Simulation summary

VCrGe2O8 (Imm2) | r2SCAN | cell volume per atom 9.5 Å³ per atom
ordered FrZn0.5Cd0.5Sb0.5As0.5 (Cm) | LC-ωPBE | cell volume per atom 35.5 Å³ per atom
Co3IrAl4 (Im-3m) | PET-OMat-S (machine-learned potential) | cell volume per atom 12.3 Å³ per atom
V3Mo2Rh (P4/mmm) | r2SCAN | cell volume per atom 14.1 Å³ per atom
YCuSTe (P21/c) | PET-MAD-S 1.6+D3(BJ) (machine-learned potential) | cell volume per atom 21.2 Å³ per atom
MnCo3Al2 (P4/mmm) | PET-OMat-S (machine-learned potential) | cell volume per atom 11.6 Å³ per atom
Fr2Ni3Te4 (Fmmm) | PBEsol | cell volume per atom 31.1 Å³ per atom
BeZnCd2SeTe3 (Cm) | PBEsol | cell volume per atom 27.8 Å³ per atom
Ba2CuO3 (Immm) | MACE-MPA-0 (machine-learned potential) | cell volume per atom 17.5 Å³ per atom
La2Ru2Cd (Immm) | PET-OMat-S (machine-learned potential) | cell volume per atom 23.7 Å³ per atom
CaAlGeO4F (C2/c) | HSE06 | cell volume per atom 11.5 Å³ per atom
Ag2GeTe3 (Cmc21) | HSE06 | cell volume per atom 31.6 Å³ per atom
CaMgMo2O8 (P422) | HSE06 | cell volume per atom 11.8 Å³ per atom
Cs2RbAsF6 (Fm-3m) | HSE06 | cell volume per atom 21.5 Å³ per atom
Co3AgCu2 (Pm) | HSE06 | cell volume per atom 13.3 Å³ per atom
GaSiP (Cm) | r2SCAN+D4 | cell volume per atom 20.0 Å³ per atom
FrLuS2 (R-3m) | HSE06 | cell volume per atom 28.8 Å³ per atom
ZrTaC (P2/m) | r2SCAN | cell volume per atom 15.5 Å³ per atom
SrLaIr2Ge4 (Amm2) | PET-OMAD-S (machine-learned potential) | cell volume per atom 20.7 Å³ per atom
Co3IrPt4Si4 (I-42m) | r2SCAN | cell volume per atom 13.2 Å³ per atom
Ta2Mn7FeCd2 (Pm) | PBEsol | cell volume per atom 12.8 Å³ per atom
CrRh6Pd (P4/mmm) | r2SCAN (remark: doubtful) | cell volume per atom 13.8 Å³ per atom
SrGaF5 (C2/c) | PBEsol | cell volume per atom 15.7 Å³ per atom
Ag8Cu (C2/m) | WC | cell volume per atom 16.4 Å³ per atom
Ga4AlN2P3 (R3m) | r2SCAN | cell volume per atom 16.5 Å³ per atom
Mo3Ru2Ni (P-6m2) | r2SCAN | cell volume per atom 14.1 Å³ per atom
ordered Ru2Si0.25Ge0.75 (Pm) | PET-OMat-S (machine-learned potential) | cell volume per atom 13.8 Å³ per atom
Hf5NbFe4 (P4/mmm) | r2SCAN | cell volume per atom 16.2 Å³ per atom
SnPb5SeTe3S2 (Pm) | r2SCAN | cell volume per atom 32.3 Å³ per atom
BaCaZn (P4/nmm) | PBEsol | cell volume per atom 34.0 Å³ per atom
SrPtSn3 (Fmm2) | SevenNet-l3i5 (machine-learned potential) | cell volume per atom 27.1 Å³ per atom
ordered Cs0.5Rb0.5Na2P (Pmm2) | HSE06 | cell volume per atom 31.0 Å³ per atom